First-principles data

diamond cubic Si, defect pair of an interstitial hydrogen atom and a platinum substitutional, charge 0, spin 1/2, about Cs symmetry, nucleus: Si with 4 Si at 2.36 to 2.38 Å, 3.89 Å from the atom with the most spin, mean of 2 alike by DD-PBE0 on HSE06 geometries (remark: the isotropic part lacks core polarization) → ²⁹Si Fermi contact term -14.1 MHz, anisotropic HF interaction constant b for ²⁹Si (defined by A∥ = a + 2b) -2.80 MHz
bare m-HfO2(-111) surface, etch step CF3I(g) → CF3 (on 1 Hf and 1 O) + I (on 2 Hf) (CF3I breaking its C-I bond), 1.31 nm^2 surface supercell by rev-vdW-DF2//r2SCAN+rVV10 (remark: not checked against measurements) → activation energy Ea, referenced to the adsorbed state 1.78 eV, transition-state energy relative to the separated reactants 1.24 eV, activation energy of the reverse reaction 3.73 eV, highest overall barrier between any state and a later state on the energy profile 1.78 eV